Calculated properties

MnNi3Ga2 (space group P-3m1) ((0001)-plane biaxial strain: -0.75%) was studied in r2SCAN meta-GGA, where its a-axis lattice constant equals 4.038 angstrom, its lattice parameter c equals 5.052 angstrom, its crystallographic density Dx equals 8.622 g cm⁻³, its mean NN distance equals 2.447 angstrom, its shortest center-to-vertex distance in the Ni coordination polyhedron equals 2.411 angstrom and its maximum first-shell Ni–neighbour separation r_max equals 3.023 angstrom.